| formula | space group | case | method | remark | static εr | experiment |
|---|---|---|---|---|---|---|
| CsCl-type KH | Pm-3m | - | r²SCAN+D4 | - | 9.5 | - |
| NaKTe | #216 | - | DFT (PBEsol) | - | 7.4 | - |
| Cs2NaInH6 | #225 | under an applied pressure of 4.5 GPa | PBEsol+D3(BJ)-ATM | - | 8.9 | - |
| Mg2AgAlSe4 | I-42m | +2.4% biaxial strain in the (001) plane | r2SCAN meta-GGA | - | 7.6 | - |
| La3InS6 | R3 | - | r2SCAN meta-GGA | - | 18.1 | - |
| cadmium thioindate | #121 | at the lattice parameters of CdIn2Se4 | DFT (PBEsol) | doubtful | 10.0 | unstrained CdIn2S4 (Fd-3m): static permittivity 17 |
| rocksaline MgMoN2 | - | shear strain of +2.25% between the [0001] and [11-20] directions | DFT (PBEsol) | - | 15.5 | - |
| Rb2GeF2Cl4 | #139 | - | r2SCAN meta-GGA | - | 6.2 | - |
| Zn6TiO8 | #225 | uniaxial strain ε = -0.75% along [111] | r2SCAN meta-GGA | - | 25.2 | - |
| BAl3P3As | #6 | - | DFT (PBEsol) | doubtful | 11.5 | - |
| BeMg2ZnS4 | #111 | - | DFT-LDA | - | 7.6 | - |
| Cs2Li2SnO4 | C2/m | - | DFT (PBEsol) | - | 13.5 | - |